Relaxed structures from a DFT study of interstitial Ar in GaAl7N8 (Cm)

They can include metastable forms and reference structures, such as a clean host or a free molecule. Learned potentials proposed many of the starting structures, and made any amorphous part.

A periodic cell (Al56ArGa8N64, charge +2), relaxed in r2SCAN with forces of up to 0.12 eV/Å left:
129
Lattice="-10.0192 -6.2314 0.0014 10.0192 -6.2314 -0.0014 -0.0004 -6.2314 10.7936" pbc="T T T"
N -1.907 -9.318 0.012
N 3.068 -9.344 0.002
N 3.099 -6.238 0.011
N 8.084 -6.201 0.01
N 3.023 -3.13 0
Al -2.539 -10.86 0.847
N 0.665 -10.922 0.853
Al 2.557 -10.911 0.89
N 0.616 -7.861 0.949
Al -7.512 -7.795 0.91
N -4.461 -7.757 0.907
Al -2.597 -7.762 0.862
Al 2.531 -7.794 0.921
Al 7.557 -7.78 0.883
N 5.681 -7.744 0.875
N -4.368 -4.713 0.878
Al -2.482 -4.665 0.885
N 0.592 -4.667 0.933
Al 2.49 -4.688 0.913
N 5.609 -4.701 0.934
N 0.603 -1.608 0.925
Al 0.018 -11.236 2.506
Al -0.294 -7.741 2.55
Al 5.14 -7.649 2.624
Al -4.921 -4.783 2.624
Al -5.021 -10.874 2.716
N -1.938 -10.865 2.685
N 3.195 -10.927 2.686
N -6.915 -7.8 2.705
Al -5.017 -7.796 2.706
N 8.098 -7.77 2.716
N -2.113 -7.659 2.66
N 3.272 -7.732 2.666
Al -0.031 -4.703 2.704
N 3.095 -4.685 2.708
N -1.948 -4.634 2.711
Al -0.001 -1.642 2.702
N -0.772 -9.847 3.245
N 0.625 -12.552 3.592
Al 2.542 -12.477 3.597
Al -7.511 -9.359 3.607
N -4.439 -9.332 3.621
Al 3.494 -9.335 3.612
N 5.483 -9.336 3.597
Al 7.478 -9.326 3.598
N 0.528 -6.321 3.554
N -4.424 -6.242 3.605
Al -2.557 -6.165 3.636
Al 2.484 -6.248 3.569
N 5.678 -6.172 3.584
N 0.607 -3.169 3.569
Al -2.48 -12.452 3.663
Al -2.547 -9.227 3.661
Ar 1.279 -9.024 3.808
Al 0.02 -12.47 5.399
N 3.022 -12.457 5.407
N -1.882 -12.426 5.423
Ga 4.966 -12.449 5.429
N -6.94 -9.356 5.406
Al -5.036 -9.34 5.419
N 8.019 -9.336 5.396
Al -0.021 -6.266 5.387
N 3.013 -6.262 5.38
N -1.922 -6.235 5.412
Ga 4.968 -6.234 5.401
Ga -0.019 -3.133 5.401
N 3.278 -9.357 5.473
N -2.156 -9.313 5.521
Al 5.158 -9.345 5.555
Ga -0.299 -9.422 5.687
Al -2.466 -13.989 6.33
N 0.595 -14.002 6.32
Al 2.494 -14.034 6.314
Al -7.53 -10.915 6.303
N -4.466 -10.887 6.333
N 0.623 -10.936 6.319
Al 2.539 -10.89 6.314
Al 7.548 -10.915 6.336
N -4.466 -7.8 6.346
N 0.586 -7.822 6.3
Al 2.521 -7.823 6.315
N 0.589 -4.736 6.305
Al -2.602 -10.93 6.354
N 5.67 -10.909 6.369
N 5.672 -7.77 6.352
Al -2.599 -7.724 6.373
Al -5.006 -14.012 8.117
N -1.888 -14.011 8.113
Al 0.006 -14.033 8.107
N 3.09 -14.03 8.109
Al 4.981 -14.019 8.122
N -6.931 -10.908 8.1
Al -5.039 -10.903 8.112
N -1.901 -10.908 8.102
Al 0 -10.936 8.13
N 3.11 -10.91 8.108
Al 5.011 -10.91 8.127
N 8.133 -10.903 8.121
N -1.907 -7.768 8.122
Al -0.009 -7.795 8.107
N 3.111 -7.802 8.1
Al 0.007 -4.682 8.096
N 0.633 -6.25 8.925
Al -2.487 -15.568 8.995
N 0.59 -15.591 9
Al 2.49 -15.585 8.995
Al -7.498 -12.472 8.989
N -4.42 -12.457 8.993
Al -2.516 -12.458 8.992
N 0.629 -12.481 8.966
Al 2.52 -12.471 9.003
N 5.599 -12.463 9.009
Al 7.5 -12.45 9.007
N 0.586 -9.36 8.987
Al 2.49 -9.356 8.991
N -4.389 -9.348 8.952
Al -2.496 -9.343 8.997
N 5.634 -9.344 8.963
Ga 0.012 -6.279 10.73
Al 0.001 -15.599 10.791
N -6.917 -12.473 10.79
Al -5.024 -12.467 10.769
N -1.954 -12.462 10.784
Ga -0.003 -12.484 10.786
Al 5.003 -12.454 10.789
Al 0.009 -9.37 10.789
Ga 4.966 -9.351 10.784
Ga -5 -9.337 10.781
N -1.89 -9.342 10.792

A periodic cell (Al56ArGa8N64, charge +4, atomic moments summing to 1.4 μB), relaxed in r2SCAN with forces of up to 0.24 eV/Å left:
129
Lattice="-10.0192 -6.2314 0.0014 10.0192 -6.2314 -0.0014 -0.0004 -6.2314 10.7936" pbc="T T T"
Ga -0.046 -12.405 0.006
N -1.96 -9.351 0.007
N 3.026 -9.355 0.017
Ga 4.982 -9.346 0.002
N -6.923 -6.241 0.006
Al -5.023 -6.203 0.002
N 7.959 -6.221 0.003
N 2.69 -6.256 0.542
Al -2.543 -10.874 0.942
N 0.593 -10.89 0.944
Al 2.496 -10.946 0.914
Al -7.507 -7.782 0.907
Al -2.527 -7.791 0.947
N 5.615 -7.766 0.939
N -4.393 -7.715 0.94
N -4.397 -4.693 0.924
Al -2.523 -4.667 0.915
N 5.446 -4.686 0.946
N 0.597 -1.564 0.918
N 0.519 -7.917 0.967
Al 7.491 -7.805 0.957
Ar 0.693 -4.571 0.957
Al 3.429 -4.558 1.026
Al 2.374 -8.027 1.109
Al -0.005 -14.019 2.718
N -1.939 -10.902 2.709
Al -0.02 -10.912 2.724
N 3.093 -10.914 2.697
Al 4.992 -10.905 2.704
N -6.922 -7.803 2.694
Al -5.02 -7.783 2.72
N -1.922 -7.784 2.722
Al 4.998 -7.795 2.723
N 8.128 -7.804 2.709
N -1.931 -4.671 2.72
Al -0.054 -7.807 2.764
N 3.1 -7.822 2.781
N 3.217 -4.666 2.818
Al -4.89 -10.913 2.889
Al -0.187 -4.672 3.218
Al -2.466 -12.482 3.628
N 0.582 -12.469 3.598
Al 2.491 -12.469 3.588
N 0.611 -9.359 3.57
Al 2.511 -9.387 3.649
N 5.587 -9.35 3.59
Al -7.473 -9.34 3.632
N -4.384 -9.312 3.633
Al -2.5 -9.335 3.631
Al 7.458 -9.32 3.611
Al -2.549 -6.255 3.624
N 5.668 -6.276 3.6
N -4.412 -6.227 3.558
N 0.608 -6.247 3.625
Al 2.525 -6.237 3.634
N 0.642 -3.108 3.585
Ga -5.005 -12.473 5.434
N -1.886 -12.464 5.414
Al 0.01 -12.456 5.399
N 3.055 -12.465 5.383
Ga 5.007 -12.458 5.395
N -6.891 -9.357 5.407
N -1.939 -9.353 5.413
Ga 0 -9.368 5.41
Al -4.989 -9.339 5.425
N 3.122 -9.347 5.406
Al 5.02 -9.347 5.393
N 8.081 -9.342 5.387
N -1.875 -6.231 5.393
N 3.066 -6.234 5.419
Ga 0.006 -15.545 5.457
Al 0.027 -6.27 5.458
Al -2.5 -14.012 6.303
N 0.645 -13.974 6.314
Al 2.534 -14.041 6.255
Al -7.489 -10.903 6.314
N -4.392 -10.872 6.335
Al -2.502 -10.912 6.305
N 0.627 -10.946 6.332
Al 2.515 -10.887 6.254
N 5.651 -10.868 6.286
Al 7.534 -10.905 6.288
N -4.373 -7.813 6.309
Al -2.489 -7.791 6.298
N 0.651 -7.782 6.308
Al 2.54 -7.8 6.307
N 5.635 -7.829 6.322
N 0.631 -4.706 6.313
Al 0.002 -14.051 8.041
N 3.13 -14.057 8.047
N 3.14 -10.867 8.031
Al 5.051 -10.897 8.045
Al 0.032 -7.776 8.037
Al -5.011 -14.008 8.078
N -1.88 -14.002 8.105
Al -9.993 -10.901 8.09
N -6.926 -10.899 8.118
Al -5.028 -10.901 8.102
N -1.904 -10.91 8.11
Al -0.024 -10.895 8.08
N 8.162 -10.89 8.075
Al -4.984 -7.794 8.065
N -1.856 -7.812 8.096
N 3.113 -7.79 8.108
Al 2.514 -12.456 8.693
N 0.657 -12.468 8.934
N 5.712 -12.457 8.881
Al 7.584 -12.458 8.913
N 5.663 -9.342 8.91
Al -2.469 -15.577 8.963
N 0.581 -15.566 9.013
Al 2.493 -15.576 8.995
Al -7.501 -12.465 8.999
N -4.432 -12.461 9.002
Al -2.554 -12.455 8.964
Al -2.539 -9.355 8.959
N -4.412 -9.339 8.966
N 0.618 -9.344 8.969
Al 2.531 -9.35 8.972
N 0.602 -6.241 8.974
N 3.493 -12.432 10.323
Al -0.179 -8.93 10.537
Ga -0.146 -12.89 10.559
Ga -4.924 -15.432 10.697
Al 5.4 -12.508 10.682
Al -0.056 -15.672 10.792
N -1.953 -12.464 10.791
N -1.932 -9.336 10.787
N 3.106 -9.339 10.78

A periodic cell (Al56ArGa8N64, charge -2), relaxed in r2SCAN with forces of up to 0.13 eV/Å left:
129
Lattice="-10.0192 -6.2314 0.0014 10.0192 -6.2314 -0.0014 -0.0004 -6.2314 10.7936" pbc="T T T"
Ga 5.006 -9.323 0.003
Al -4.992 -6.233 0.001
Al 4.982 -6.232 0.018
N 8.067 -6.232 0.01
Ga 5.008 -3.142 0.001
N 0.681 -10.852 0.831
Al 2.416 -7.813 0.834
Al 2.417 -4.651 0.835
N 0.679 -1.61 0.832
Al -2.503 -10.909 0.936
Al 2.561 -10.901 0.869
Al -7.461 -7.794 0.871
N -4.416 -7.776 0.92
Al -2.518 -7.801 0.923
N 0.544 -7.824 0.876
Al 7.515 -7.785 0.937
N -4.415 -4.69 0.919
Al -2.517 -4.664 0.924
N 0.541 -4.64 0.878
N 5.604 -7.733 0.982
N 5.603 -4.731 0.982
N -1.714 -10.825 2.64
Al 0.134 -10.778 2.577
N 2.876 -7.942 2.587
N 8.302 -7.869 2.643
N 2.876 -4.524 2.588
Al 0.133 -1.686 2.579
N 3.095 -10.939 2.691
N -6.931 -7.758 2.691
Al -5.005 -7.768 2.727
N -1.865 -7.809 2.694
Al 0.042 -7.786 2.7
Al 4.736 -7.831 2.676
Al -4.999 -4.696 2.722
N -1.866 -4.655 2.696
Al 0.041 -4.678 2.701
Al 4.736 -4.635 2.676
N 0.475 -12.464 3.42
N -4.265 -6.231 3.458
Al -1.366 -12.464 3.622
Al 2.469 -12.463 3.605
N -4.436 -9.394 3.566
Al -2.499 -9.367 3.563
Al 2.489 -9.398 3.614
Al -7.532 -9.299 3.617
N 0.63 -9.34 3.598
N 5.582 -9.303 3.566
Al 7.519 -9.329 3.564
Al -2.433 -6.232 3.585
N 0.601 -6.232 3.586
Al 2.57 -6.232 3.574
N 4.428 -6.234 3.575
N 0.627 -3.124 3.599
Ar -3.405 -12.453 3.679
N 2.194 -12.441 5.388
N -6.905 -9.36 5.401
Al -4.98 -9.351 5.4
N -1.985 -9.372 5.369
Ga -0.058 -9.344 5.403
N 3.112 -9.334 5.402
Al 5.036 -9.349 5.396
N 8.028 -9.33 5.373
Ga 9.962 -9.345 5.407
Ga -5.104 -6.276 5.367
N -1.871 -6.236 5.397
Al 0.04 -6.23 5.393
N -1.601 -12.465 5.514
N 2.788 -6.231 5.537
Ga 4.719 -6.234 5.475
Al 0.334 -12.457 5.596
Al -2.458 -13.982 6.293
Al 2.496 -14.016 6.288
Al -7.605 -10.861 6.335
N -4.392 -10.937 6.286
Al -2.457 -10.947 6.295
Al 2.462 -10.881 6.305
Al 7.529 -10.911 6.292
N 5.689 -10.82 6.338
Al -2.47 -7.797 6.3
N 0.54 -7.772 6.337
Al 2.413 -7.829 6.334
N 5.626 -7.768 6.285
N 0.541 -4.688 6.335
N 0.587 -14.138 6.434
N 0.567 -10.777 6.444
N -4.294 -7.914 6.365
N -1.939 -14.026 8.124
Al -0.041 -14.047 8.136
N 3.115 -14.015 8.085
N -6.915 -10.886 8.095
Al -5.008 -10.893 8.079
N -1.943 -10.9 8.127
Al -0.048 -10.876 8.146
N 3.111 -10.907 8.086
Al 5.013 -10.918 8.06
N 8.114 -10.917 8.111
Al 9.998 -10.907 8.105
Al -5.001 -7.784 8.067
N -1.896 -7.78 8.121
Al -0.017 -7.786 8.111
N 3.102 -7.808 8.095
Al 5.009 -7.805 8.077
N 0.633 -6.229 8.947
Al -2.529 -15.595 8.988
N 0.581 -15.592 9.008
Al 2.49 -15.567 8.967
Al -7.49 -12.461 8.973
N -4.447 -12.466 8.983
Al -2.553 -12.464 8.991
N 0.594 -12.463 8.952
Al 2.503 -12.463 8.965
N 5.59 -12.464 9.012
Al 7.492 -12.464 8.999
Al 2.489 -9.357 8.973
N 5.608 -9.36 8.959
N -4.411 -9.341 8.968
Al -2.531 -9.331 8.992
N 0.582 -9.333 9.014
N 3.06 -15.573 10.748
N 3.061 -9.353 10.749
N -1.94 -15.592 10.787
Al -0.037 -15.582 10.766
N -6.89 -12.464 10.771
N -2.015 -12.464 10.792
Ga -0.069 -12.464 10.775
N 3.065 -12.463 10.781
N -1.94 -9.335 10.792
Al -0.038 -9.343 10.77
Ga 0.009 -6.231 10.778

A periodic cell (Al56ArGa8N64, charge -1, atomic moments summing to 0.7 μB), relaxed in r2SCAN with forces of up to 0.15 eV/Å left:
129
Lattice="-10.0192 -6.2314 0.0014 10.0192 -6.2314 -0.0014 -0.0004 -6.2314 10.7936" pbc="T T T"
Ga -5.002 -9.325 0.003
Al -5.027 -6.231 0.021
N -1.944 -6.231 0.01
Ga -5.003 -3.138 0.003
Al 2.421 -10.885 0.832
Al -7.597 -7.81 0.834
N 0.686 -7.839 0.832
N 0.686 -4.624 0.832
Al -2.508 -10.895 0.914
N 0.541 -10.871 0.878
Al -2.494 -7.784 0.935
Al 2.566 -7.797 0.858
N 5.612 -7.766 0.928
Al 7.511 -7.799 0.913
Al -2.493 -4.678 0.935
Al 2.566 -4.667 0.858
N 5.613 -4.696 0.928
N 0.542 -1.591 0.877
N -4.405 -7.735 0.979
N -4.405 -4.727 0.979
N 2.884 -10.76 2.583
N -7.134 -7.935 2.584
N -1.7 -7.862 2.644
Al 0.142 -7.928 2.577
N -1.698 -4.6 2.642
Al 0.144 -4.534 2.577
Al -5.005 -10.907 2.719
N -1.887 -10.898 2.7
Al 0.034 -10.919 2.7
Al 4.743 -10.872 2.668
Al -9.985 -7.775 2.701
Al -5.275 -7.822 2.67
N 3.094 -7.765 2.686
Al 5.014 -7.787 2.718
N 8.132 -7.796 2.698
N 3.095 -4.698 2.687
N 0.505 -6.231 3.475
Al 2.456 -6.231 3.546
N 5.661 -6.231 3.548
Al -2.467 -12.463 3.601
N 0.603 -12.463 3.588
Al 2.576 -12.463 3.571
Al -7.527 -9.383 3.611
N 0.63 -9.364 3.597
N 5.59 -9.4 3.564
Al 7.527 -9.371 3.56
N -4.429 -9.294 3.566
Al -2.493 -9.323 3.563
Al 2.491 -9.312 3.609
N -5.581 -6.231 3.579
Al -1.361 -6.231 3.63
N 0.631 -3.098 3.597
Ar -3.402 -6.225 3.679
Ga -5.013 -12.464 5.439
N -1.885 -12.464 5.4
Al 0.039 -12.463 5.39
N 3.13 -9.368 5.393
Al 5.049 -9.38 5.389
N 8.04 -9.374 5.372
Ga 9.974 -9.354 5.401
N -6.889 -9.327 5.395
Al -4.971 -9.315 5.391
N -1.979 -9.322 5.374
Ga -0.045 -9.34 5.403
N 2.49 -6.232 5.366
N 2.797 -12.463 5.537
Ga 4.723 -12.463 5.479
N -1.564 -6.232 5.511
Al 0.399 -6.231 5.546
Al 2.422 -14.057 6.335
Al -2.472 -14.03 6.298
N 0.545 -14.011 6.332
Al 7.578 -10.957 6.287
Al -7.5 -10.867 6.31
Al -2.472 -10.898 6.298
N 0.546 -10.914 6.331
Al 2.422 -10.869 6.334
N 5.645 -10.936 6.287
N -4.335 -10.809 6.337
N 5.685 -7.886 6.336
N -4.374 -7.758 6.289
Al 2.52 -7.828 6.309
Al -2.441 -7.739 6.289
N 0.64 -7.875 6.401
N 0.639 -4.587 6.4
Al -0.017 -17.121 8.116
Al -4.994 -14.02 8.085
N -1.904 -14.014 8.112
Al -0.017 -14.02 8.104
N 3.113 -14.039 8.093
N -6.891 -10.905 8.092
Al -4.994 -10.907 8.085
N -1.903 -10.913 8.112
Al -0.016 -10.906 8.104
N 3.113 -10.887 8.092
Al 5.019 -10.901 8.076
N 8.106 -10.904 8.11
Al -5.001 -7.794 8.078
N -1.914 -7.792 8.111
Al -0.017 -7.806 8.117
N 3.129 -7.79 8.091
N 0.635 -12.463 8.939
N 0.615 -6.232 8.943
Al -2.51 -15.573 8.989
N 0.59 -15.571 8.995
Al 2.498 -15.584 8.97
Al -7.499 -12.463 8.97
N -4.419 -12.463 9.012
Al -2.518 -12.463 9.002
Al 2.534 -12.463 8.969
N 5.592 -12.463 8.982
Al 7.488 -12.463 8.983
Al -2.51 -9.353 8.989
N 0.59 -9.355 8.996
N -4.394 -9.347 8.96
Al 2.499 -9.343 8.971
N 5.625 -9.348 8.959
N 3.069 -15.587 10.746
N 3.069 -9.339 10.747
N -1.93 -15.565 10.789
Al -0.027 -15.577 10.759
N -6.944 -12.463 10.781
Ga 0.015 -12.463 10.771
N 3.138 -12.463 10.767
Al 5.035 -12.462 10.788
N 8.015 -12.463 10.785
Ga 9.961 -12.463 10.763
N -1.929 -9.36 10.789
Al -0.027 -9.348 10.759

A periodic cell (Al56ArGa8N64, charge +1, atomic moments summing to 0.8 μB), relaxed in r2SCAN:
129
Lattice="-10.0192 -6.2314 0.0014 10.0192 -6.2314 -0.0014 -0.0004 -6.2314 10.7936" pbc="T T T"
N -1.935 -9.342 0.001
Al -0.022 -9.345 0.013
N 3.054 -9.341 0.004
Al -2.593 -10.906 0.845
Al -2.602 -7.777 0.843
N 5.688 -7.743 0.845
Al 2.515 -10.89 0.928
Al -7.533 -7.774 0.904
N -4.478 -7.751 0.89
Al 2.524 -7.785 0.922
Al 7.563 -7.784 0.86
N -4.347 -4.712 0.854
Al -2.466 -4.673 0.865
Al 2.487 -4.678 0.899
N 5.548 -4.704 0.892
N 0.59 -4.646 0.919
N 0.588 -1.58 0.917
N 0.604 -10.857 0.961
N 0.605 -7.837 0.968
N -2.1 -10.976 2.628
Al -0.232 -10.997 2.627
N -2.117 -7.707 2.626
Al -0.264 -7.719 2.626
N 3.33 -7.712 2.639
Al 5.179 -7.642 2.599
Al -4.876 -4.808 2.603
Al -5.028 -10.887 2.696
N 3.276 -10.933 2.668
N -6.939 -7.771 2.699
Al -5.031 -7.796 2.694
N 8.084 -7.788 2.696
Al 10.009 -7.788 2.695
N -1.932 -4.665 2.696
Al -0.011 -4.679 2.697
N 3.082 -4.671 2.695
N -0.47 -9.384 3.539
Al -2.528 -12.47 3.625
N 0.568 -12.42 3.571
Al 2.502 -12.426 3.571
Al -7.516 -9.338 3.595
N -4.472 -9.341 3.593
Al -2.562 -9.339 3.582
Al 3.625 -9.333 3.61
N 5.543 -9.344 3.584
Al 7.513 -9.344 3.579
N -4.401 -6.261 3.598
N 0.563 -6.285 3.562
Al -2.54 -6.211 3.619
Al 2.511 -6.247 3.559
N 5.634 -6.184 3.599
N 0.596 -3.117 3.555
Ar 1.563 -9.153 3.744
N -1.901 -12.434 5.4
Al 0.003 -12.435 5.388
N 3.008 -12.439 5.387
Ga 4.956 -12.449 5.407
N -6.948 -9.346 5.397
Al -5.033 -9.345 5.398
N 8.015 -9.344 5.39
Ga 9.999 -9.347 5.39
N -1.905 -6.256 5.395
Al 0 -6.264 5.381
N 3.007 -6.257 5.38
Ga 4.958 -6.242 5.404
Ga -0.299 -9.363 5.534
N -2.203 -9.346 5.48
N 3.361 -9.35 5.501
Al 5.222 -9.346 5.565
Al -2.456 -13.985 6.323
N 0.585 -13.978 6.309
Al 2.487 -14.019 6.298
Al -7.534 -10.906 6.295
N -4.483 -10.892 6.328
Al -2.61 -10.935 6.333
N 0.61 -10.89 6.29
Al 2.532 -10.867 6.299
Al 7.564 -10.937 6.318
N -4.48 -7.799 6.328
Al -2.607 -7.755 6.332
N 0.603 -7.813 6.285
Al 2.531 -7.827 6.305
N 0.583 -4.72 6.306
N 5.69 -10.929 6.36
N 5.689 -7.76 6.359
Al 0 -17.135 8.1
Al -5.014 -14.008 8.11
N -1.892 -14.013 8.11
Al 0 -14.02 8.102
N 3.077 -14.024 8.099
Al 4.97 -14.019 8.102
N -6.946 -10.898 8.097
Al -5.053 -10.901 8.103
N -1.915 -10.911 8.086
Al -0.011 -10.906 8.09
N 3.103 -10.901 8.098
Al 5.004 -10.912 8.108
N 8.127 -10.906 8.105
N -1.915 -7.778 8.088
Al -0.012 -7.787 8.086
N 3.104 -7.786 8.1
N 0.612 -12.458 8.948
N -4.403 -9.346 8.941
N 5.622 -9.345 8.945
N 0.613 -6.235 8.944
Al -2.496 -15.575 8.985
N 0.577 -15.578 9.008
Al 2.477 -15.576 8.997
Al -7.52 -12.459 8.989
N -4.432 -12.453 8.989
Al -2.524 -12.456 8.983
Al 2.5 -12.46 8.985
N 5.59 -12.466 8.986
Al 7.497 -12.461 8.98
Al -2.504 -9.345 8.976
N 0.578 -9.345 8.976
Al 2.477 -9.344 8.979
Ga -0.002 -18.679 10.777
Al -5.043 -12.456 10.763
N -1.954 -12.473 10.769
Ga -0.003 -12.476 10.784
N 3.079 -12.467 10.783
Al 4.982 -12.462 10.761
N -6.945 -12.444 10.791
N 8.068 -12.444 10.767
Ga -5.01 -9.341 10.775
N -1.89 -9.346 10.769
Al 0.008 -9.347 10.778
N 3.003 -9.341 10.782
Ga 4.946 -9.344 10.766

A periodic cell (Al56ArGa8N64, charge +3, atomic moments summing to 0.7 μB), relaxed in r2SCAN:
129
Lattice="-10.0192 -6.2314 0.0014 10.0192 -6.2314 -0.0014 -0.0004 -6.2314 10.7936" pbc="T T T"
N -1.882 -3.116 0.004
Ar 3.318 -3.115 0.199
Al -0.051 -3.115 0.305
N 0.598 -10.879 0.895
Al 2.503 -10.847 0.891
N 0.597 -7.815 0.895
Al 2.503 -7.847 0.89
N 5.615 -7.758 0.912
Al 7.496 -7.798 0.908
N -4.329 -7.722 0.935
N -4.404 -4.704 0.914
Al -2.523 -4.666 0.91
N 5.69 -4.74 0.934
Al -2.418 -10.992 0.955
Al -2.418 -7.703 0.956
N 0.581 -4.702 1.026
N 0.581 -1.528 1.027
Al -7.684 -7.359 1.171
Al 2.336 -5.103 1.17
Al -4.974 -10.907 2.71
N -1.867 -10.912 2.72
Al 0.028 -10.907 2.702
N 3.102 -10.919 2.683
N -6.886 -7.772 2.742
Al -4.975 -7.788 2.711
N -1.866 -7.782 2.72
Al 0.028 -7.787 2.702
N 3.102 -7.776 2.683
Al 5.01 -7.787 2.691
N 8.096 -7.799 2.702
Al -5.008 -4.675 2.693
N -1.922 -4.665 2.703
N 3.133 -4.691 2.741
Al -0.05 -14.008 2.79
Al -0.049 -4.686 2.79
N 0.646 -9.347 3.527
N -4.385 -6.229 3.549
N 5.634 -6.234 3.548
Al -2.5 -12.468 3.602
N 0.619 -12.465 3.586
Al -7.511 -9.347 3.625
N -4.403 -9.347 3.588
Al -2.494 -9.347 3.593
Al 2.53 -9.348 3.587
N 5.582 -9.347 3.586
Al 7.479 -9.348 3.601
Al -2.5 -6.227 3.603
N 0.62 -6.229 3.586
N 0.617 -3.116 3.57
Al 2.515 -12.439 3.653
Al 2.516 -6.256 3.653
Ga 0 -15.579 5.415
Ga -4.989 -12.461 5.391
N -1.901 -12.465 5.383
Al -0.004 -12.49 5.355
N 3.088 -12.483 5.4
N -6.904 -9.347 5.398
Al -5.002 -9.347 5.393
N -1.948 -9.348 5.387
Ga 0.004 -9.347 5.354
N 3.109 -9.348 5.397
Al 5.025 -9.347 5.389
N 8.072 -9.348 5.388
Ga -4.988 -6.233 5.391
N -1.9 -6.23 5.384
Al -0.003 -6.205 5.355
N 3.088 -6.212 5.4
N 0.625 -10.977 6.21
Al 2.512 -10.941 6.232
Al 2.512 -7.754 6.232
N 0.625 -7.717 6.21
Al -2.49 -14.013 6.277
N 0.63 -13.985 6.308
Al 2.524 -14.032 6.3
Al -7.496 -10.894 6.302
N -4.399 -10.871 6.31
Al -2.52 -10.907 6.272
N 5.644 -10.872 6.301
Al 7.529 -10.914 6.276
N -4.399 -7.823 6.31
Al -2.52 -7.788 6.272
N 5.644 -7.823 6.3
N 0.63 -4.71 6.308
Al -0.078 -11.031 7.917
Al -0.077 -7.665 7.917
N 3.167 -10.946 8.038
N 3.168 -7.749 8.037
Al -4.959 -14.004 8.069
N -1.867 -13.992 8.071
Al 0.028 -14.016 8.076
N 3.111 -14.026 8.097
N -6.908 -10.901 8.099
Al -5.002 -10.896 8.089
N -1.924 -10.923 8.07
Al 5.06 -10.922 8.068
N 8.152 -10.934 8.07
Al -5.002 -7.799 8.089
N -1.924 -7.772 8.071
Al 0.027 -4.679 8.076
N 0.608 -9.348 8.36
Al 2.463 -9.347 8.475
Al -2.396 -15.579 8.877
N 0.635 -12.433 8.931
N 5.697 -9.347 8.903
N 0.635 -6.262 8.931
N 0.577 -15.579 8.991
Al 2.496 -15.579 8.971
Al -7.491 -12.464 8.971
N -4.419 -12.463 8.992
Al -2.525 -12.462 8.973
Al 2.528 -12.463 8.97
N 5.6 -12.463 8.991
Al 7.495 -12.464 8.972
N -4.366 -9.347 8.951
Al -2.472 -9.348 8.972
N 1.073 -9.343 9.675
Ga -0.03 -12.459 10.746
Ga -0.03 -6.234 10.746
Ga -4.212 -15.578 10.777
N -1.988 -15.579 10.788
Al -0.013 -15.578 10.78
N 3.062 -15.579 10.763
Al -4.986 -12.456 10.784
N 3.103 -12.485 10.791
Al 5.033 -12.469 10.782
N 8.068 -12.494 10.768
N -6.915 -12.441 10.793
N -1.951 -12.432 10.77
Ga -4.999 -9.347 10.771

A periodic cell (Al28ArGa4N32), relaxed in r2SCAN with forces of up to 0.24 eV/Å left:
65
Lattice="-5.0094 -6.2314 -5.3961 5.0094 -6.2314 5.3961 -5.0098 -6.2314 5.3975" pbc="T T T"
Al -4.993 -7.779 -2.673
N -4.368 -9.369 -1.873
Al -7.517 -9.367 -1.8
Al -2.475 -9.366 -1.822
N -4.415 -6.161 -1.838
Al -2.459 -6.188 -1.841
Ga -0.005 -12.443 0.013
N -6.981 -9.365 0.004
Ga -5.036 -9.367 -0.049
N -1.878 -9.368 -0.019
Ga -0.006 -6.295 0.014
N -1.948 -6.208 -0.041
N -1.596 -3.136 0.083
N -4.378 -10.976 0.774
Al -2.527 -10.957 0.779
N -4.377 -7.757 0.773
Al -2.527 -7.781 0.781
Al -7.457 -10.924 0.946
Al -2.426 -4.638 0.888
N 0.62 -10.868 0.998
N 0.618 -7.868 0.999
N 0.64 -4.771 0.975
N 0.64 -1.501 0.977
Al -4.726 -11.076 2.594
N -2.192 -11.072 2.591
N -6.621 -11 2.641
Al -4.716 -7.661 2.596
N -2.194 -7.664 2.594
Al -5.001 -14.076 2.697
N -1.874 -14.075 2.704
N -6.893 -14.021 2.723
Al -0.285 -10.957 2.666
Al -0.286 -7.778 2.668
N -1.874 -4.66 2.706
Al 0.017 -4.727 2.721
Al 2.554 -6.316 3.547
N -4.406 -15.6 3.615
N -4.365 -12.588 3.603
Al -2.515 -12.578 3.609
Al -6.333 -9.367 3.592
N -4.439 -9.371 3.575
Al -2.436 -9.37 3.57
N -0.594 -9.368 3.584
Ar 1.627 -9.354 3.577
N 0.594 -6.341 3.561
Al -2.512 -6.157 3.616
N -4.36 -6.146 3.604
N 3.062 -6.296 5.348
Al -4.979 -15.599 5.423
N -1.887 -12.484 5.386
Al 0.016 -12.427 5.352
N -1.885 -6.251 5.393
Al 0.018 -6.308 5.356
N -2.257 -9.37 5.535
Ga -0.271 -9.37 5.47
Al -4.697 -9.367 5.563
Al -2.448 -14.037 6.342
N 0.633 -10.902 6.293
Al 2.583 -7.863 6.282
N 0.631 -7.837 6.294
Al -2.519 -11.001 6.359
Al -2.52 -7.739 6.358
N -1.6 -13.965 8.032
N -1.883 -10.941 8.12
Al 0.009 -10.892 8.092
